DFT results

Within optB88-vdW+SOC, Mg5CoS6 in C2/m is found to have a magnetic moment of 0.24 μB per atom.
Within vdW-DF2, TiCrP8 in C2 is found to have a magnetic moment of 0.04 μB per atom.
HfZrVSe6 in R3 was studied in HSE06+D3(BJ), where its magnetic moment equals 0.11 μB per atom.
Within HSE, Fe3GaCd2 in P4/mmm is found to have a magnetic moment of 1.41 μB per atom.
Within HSE, NiCo6Ge in P-6m2 (+1.5% biaxial strain in the (0001) plane) is found to have a magnetic moment of 1.53 μB per atom.
Within r²SCAN+rVV10, Fe5Si in P-3m1 (-1% biaxial strain in the (0001) plane) is found to have a magnetic moment of 2.03 μB per atom.
PrRhSi in P4/nmm (keeping the PrCoSi lattice) was studied in r²SCAN, where its magnetic moment equals 0.80 μB per atom.
Ca3Fe2O5I2 in I4/mmm was studied in WC, where its magnetic moment equals 0.67 μB per atom.
neptunium disilicide in C2/c (biaxial ε∥ = +3%, (010) plane) was studied in N12, where its magnetic moment equals 0.00 μB per atom.
Na2FeBr4 in Cmmm (all spins aligned parallel) was studied in BLYP, where its magnetic moment equals 0.57 μB per atom.
Within r²SCAN+rVV10, TiCoPtAl in F-43m (-1.2% [001] uniaxial strain) is found to have a magnetic moment of 0.50 μB per atom.
Within LDA, VNiBi in P63/mmc (remark: not the ground state) is found to have a magnetic moment of 0.45 μB per atom.
Within N12-SX, Mg3MnO4 in Cmmm is found to have a magnetic moment of 0.00 μB per atom.
Ag2MnSO6 in R3 was studied in r²SCAN, where its magnetic moment equals 0.30 μB per atom.
B1 neptunium monosulfide was studied in PBEsol+SOC, where its magnetic moment equals 1.50 μB per atom.
Within r²SCAN, CdMoF6 in R-3 (biaxial ε∥ = -1.6%, (0001) plane) is found to have a magnetic moment of 0.25 μB per atom.